Simulation summary

With r2SCAN+rVV10, we obtain for Al$_3$In$_2$K$_2$F$_{13}$ (space group Cmmm, #65) a mean atomic volume of 14.1 A^3/atom.
With r²SCAN, we obtain for HfScN$_2$ (space group I4$_1$/amd, #141) a calculated band gap of 0.00 eV.
With HSE06, on the structure from r2SCAN, of the electrons alone, at long wavelengths, we obtain for ReTlO$_4$ (space group Cmc2$_1$, #36) a refractive index n (HSE06) of 1.790 and an optical birefringence from the HSE06 hybrid functional of 0.021.
With HSE06, we obtain for BiRbS$_2$ (space group R-3m, #166) a mean atomic volume of 28.7 A^3/atom.